First-principles data

the gas-phase ligand exchange Ru(C2H5)Cp(CO)2 + Al(CH3)3 → Ru(C2H5)(CH3)(CO)2 + Al(CH3)2Cp was studied in ωB97X-V, where its newly formed Ru–C bond distance in product 1 equals 2.07 Å, its Ru–C Mayer bond order in the first product (new bond) equals 1.06 and its q_Ru (Hirshfeld, product 1) equals 0.33 e.
Within ωB97X-D3(BJ), the gas-phase reaction Ru(cyclo[CHCHCHCHN])(EtCp) + Si(NH2)4 → Ru(cyclo[CHCHCHCHN])(NH2) + Si(NH2)3(cyclo[C(CH2CH3)CHCHCHCH]) (second reactant: a molecular model of an amino group; surface modeled: silicon nitride) is found to have a length of the reacting Ru–C bond in the first reactant of 2.16 Å, a MBO of the reacting Ru–C bond in reactant 1 of 2.51, a Ru partial charge in the first reactant (Hirshfeld scheme) of 0.31 e, a second reactant's reacting Si–N bond length of 1.72 Å, a Si–N Mayer bond order in the second reactant (reacting bond) of 1.18 and a q(Si) (Hirshfeld, second reactant) of 0.46 e.
Within ωB97X-D3(BJ), the reactant complex of the gas-phase reaction Ru(C2H5)Cp(CO)2 + Si(OH)(OSiH3)3 → Ru(C2H5)(OH)(CO)2 + Si(OSiH3)3(cyclo[CHCHCHCHCH]) (singlet; second reactant: a molecular model of a lone silanol; surface modeled: silica) is found to have a scissile Ru–C bond distance of 2.24 Å, a Ru-C Mayer bond order (bond broken by the reaction) of 1.91, a scissile Si–O bond distance of 1.63 Å, a Si-O Mayer bond order (bond broken by the reaction) of 1.29, a Ru-O bond distance (bond that forms during the reaction) of 3.59 Å and a Mayer bond order (MBO) of the Ru–O bond created during the reaction of 0.00.
Within ωB97X-D3(BJ), the gas-phase ligand exchange Ru(Et)Cp(CO)2 + GeH$_{4}$ = RuHCp(CO)2 + GeH$_{3}$CH$_{2}$CH$_{3}$ is found to have a length of the reacting Ru–C bond in the first reactant of 2.13 Å, a MBO of the reacting Ru–C bond in reactant 1 of 0.91, a Ru partial charge in the first reactant (Hirshfeld scheme) of 0.33 e, a second reactant's reacting Ge–H bond length of 1.53 Å, a Ge–H Mayer bond order in the second reactant (reacting bond) of 0.96 and a q(Ge) (Hirshfeld, second reactant) of 0.24 e.